Simulation summary

r²SCAN+rVV10 predicts that Cd3SSe2 in Cc, no. 9 has an elastic stiffness C44 of 13.0 GPa, an elastic stiffness C55 of 12.9 GPa, an elastic stiffness C66 of 17.8 GPa, an elastic stiffness C15 of 6.9 GPa, an elastic stiffness C25 of -6.8 GPa and an elastic stiffness C35 of 0.0 GPa. r²SCAN+U predicts that BiCd2FeO6 (bismuth cadmium iron oxide) in P21/c, no. 14 has an E_f of -1.33 eV per atom. r²SCAN+rVV10 gives Tl3Ce2MnSe6 (thallium cerium manganese selenide) in C2/m, no. 12 an E_f of -1.25 eV per atom. DFT (r2SCAN) predicts that CaMnN2 (calcium manganese nitride) in Pnma, no. 62 has a shear elastic modulus of 53.0 GPa, a modulus of elasticity of 134 GPa, a transverse contraction ratio of 0.26, a ρ_calc of 4.02 g/cm³, a bulk modulus (K) of 93.3 GPa and a universal anisotropy index A^U of 0.28.